Ta(110) (clean surface), reaction BuSH → SH* + C4H9* (BuSH = butanethiol), A = 1.23 nm² per cell; rev-vdW-DF2//r2SCAN+rVV10 (remark: r2SCAN+rVV10 missed its lab check on barriers; a lower path may exist); Ea from the adsorbed state: 0.54 eV; ETS − E(separated reactants): -1.23 eV
hydrolysis of the V–O bond in the V₂O₅ cluster model VO(OH)₂-OVO(OH)₂ by H2O in aqueous solution, hydrolysis in pure water, 3 additional explicit water molecules; ωB97M-V/SMD//B3LYP-D4 (remark: this method missed its lab check; includes the metal's uptake of water; the metal may hold too few waters; forms with a further bridge, which can be much lower, were left out); G(reactant complex) − G(separated reactants) at 25 °C: 26.4 kJ mol⁻¹; ΔG‡ (V–O cleavage, 25 °C, vs. separated reactants): 67.3 kJ mol⁻¹; Gibbs free energy change from the separated reactants to the product complex at 25 °C: 42.4 kJ mol⁻¹
amorphous InGaZnO₄ cooled from the melt at 270 K/ps, In atom (bonded to 5 O; 3.86 Å from the defect) at an O vacancy (charge 0; the missing O was bonded to 2 In and 1 Ga; nearest metals Ga at 1.7 Å, In at 2.0 Å, In at 2.5 Å, Zn at 2.9 Å and In at 3.0 Å); HSE06 on r2SCAN geometries (remark: such values missed their lab check, which had only other elements; a learned potential made the glass); ¹¹⁵In quadrupole coupling C_Q (eQV_zz/h): 82 MHz
K2Cu5Te5 (Cmcm), r2SCAN structure, axes a < b < c; HSE06 + Boltzmann transport with a constant relaxation time (remark: the same calculation in r2SCAN missed its lab check on Hall coefficients for a constant mean free path; without dispersion, so weakly bound layers or chains may lie too far apart; a component's sign depends on the scattering that is assumed; may not be converged; so anisotropic that a polycrystal's value can lie far from the mean; numerically unsure, as it hardly conducts in one direction); ordinary Hall effect (OHE) coefficient in a weak a-axis magnetic field at 295 K (negative for electrons): 46.0 ×10⁻¹⁰ m³/C; ordinary Hall coefficient R0 at 295 K in a weak field parallel to b (negative for electron-like carriers): 20.2 ×10⁻¹⁰ m³/C; weak-field ordinary Hall constant at 295 K for a c-axis field (positive if hole-like): -8.86 ×10⁻¹⁰ m³/C; ordinary Hall effect (OHE) coefficient averaged over orientations at 295 K (weak field, negative for electrons): 19.1 ×10⁻¹⁰ m³/C
second transition state in the aqueous cleavage of the Si-N bond of Si(NHSiH3)2(OH)-NHSiH3 (a cluster model of silicon nitride) by HF with H3PO4, 3 further explicit waters, etchant at 1 mol/L, its parts already together, associative path; at this point: H transfer; B3LYP-D4/C-PCM; Si(central)–N(leaving) bond length: 1.805 Å; magnitude of the unstable-mode frequency: 750 cm-1
Cu₃Au (Pm-3m, No. 221), SISF on (111), R = 1/3[-1-12], strain along the fault normal ε = +3%, incl. work against the constant normal stress; RPBE on r2SCAN geometries (remark: the same calculation in r2SCAN missed its lab check); planar fault energy: 26.9 mJ/m²
amorphous indium gallium zinc oxide with an atomic ratio of In:Ga:Zn = 1:3:2, O atom (neighbours Ga at 1.83 Å (which has 4 O), Ga at 1.87 Å (4 O), Zn at 1.97 Å (4 O); 2.55 Å from the defect) at an O vacancy holding one H (charge +1; as H on metal; the missing O was bonded to 3 Ga and 1 Zn; nearest metals Ga at 1.8 Å, Ga at 2.2 Å, Ga at 2.3 Å, Zn at 2.3 Å and Ga at 2.9 Å); LAK ΔSCF on r2SCAN geometries (remark: not checked against measurements; a learned potential made the glass; without the cell's charged background, about 0.2 eV higher per unit of positive charge); XPS chemical shift ΔEb of the O 1s level relative to its mean in the defect-free film: 0.43 eV
two-atom system of uncharged Mn and Cd in free space, lowest state found, impact parameter b = 0, vs. Ecm; scalar-relativistic LDA (remark: not checked against measurements); r_min at 1000 eV: 0.606 Å; r_min at 3000 eV: 0.4281 Å
gas-phase ion-pair formation e⁻ + SnMe(CF3) → Sn(CF3)⁺ + CH3⁻ + e⁻; ωB97M-V//ωB97X-D3(BJ) (remark: not checked against measurements); thermodynamic threshold energy at 0 K: 10.07 eV
O-covered RhAl(110) surface with Al/Rh termination (atomic O adlayer), in-plane cell area 1.01 nm²; rev-vdW-DF2 (remark: the surface itself rearranges; at best metastable in rev-vdW-DF2; may be far too high, as forms that rebuild the surface were set aside); work function of the adsorbate-covered surface at 15.8 per nm²: 5.63 eV; mean Bader partial charge summed over each adsorbate, at 15.8 adsorbates per square nanometer: -1.43 e
amorphous indium gallium zinc oxide with an atomic ratio of In:Ga:Zn = 2:1:1, In atom (with a share of the trapped electrons; neighbours O at 2.10, 2.15, 2.15 and 2.18 Å; nearest metal In at 2.91 Å; 1.9 Å from the defect) at an O vacancy (charge 0; the missing O was bonded to 4 In; nearest metals In at 1.9 Å, In at 2.2 Å, In at 2.6 Å, In at 2.7 Å and Zn at 3.2 Å); LAK ΔSCF on r2SCAN geometries (remark: not checked against measurements; a learned potential made the glass); XPS chemical shift ΔEb of the In 3d level relative to its mean in the defect-free film: -0.47 eV
reaction RuO(EtCp)* → Ru(EtCp)* + O* on Ru(0001); r2SCAN+rVV10//rev-vdW-DF2 (remark: this method puts whole depositions too far uphill); ΔrE for separately adsorbed species: -0.72 eV
CH₃CC adsorbed at the Si-terminated (011) face of MnP-structured RhSi, with axes b < a < c; rev-vdW-DF2; minimum adsorbate–surface C–Si distance: 1.79 Å; minimum adsorbate–surface C–Rh distance: 2.14 Å; max. C-C bond length (adsorbate): 1.49 Å; intra-adsorbate C–H bond length: 1.10 Å
the reaction cyclo[CH(O)CH2CH2CHCHCH]* → cyclo[CH(O)CH2CHCHCHCH]* + H* on Mo(110); rev-vdW-DF2 (remark: this method missed its lab check); activation energy (Ea) relative to the adsorbed reactant state: 0.22 eV
one Ag atom on free-standing monolayer 1H-WSe2 with one Se vacancy in the upper face, where it lands from above; r2SCAN+rVV10 (remark: this method missed its lab check); out-of-plane position relative to the sheet centre plane: 2.07 Å
O interstitial in 3:1:1 (In:Ga:Zn) amorphous In-Ga-Zn oxide, at a site where it rests at charge 0 as a peroxide ion, with O bonded to Zn at 2.01 Å, Zn at 2.01 Å, Zn at 2.09 Å, and O bonded to Zn at 1.95 Å, In at 2.42 Å, Zn at 2.46 Å, Fermi level at the conduction band minimum, against ½O2; DFT (r2SCAN) (remark: a learned potential made the glass; not checked against measurements, and a related check on crystals missed; one site in one model); formation energy in charge state 0: 0.92 eV; formation energy in charge state -2: -0.44 eV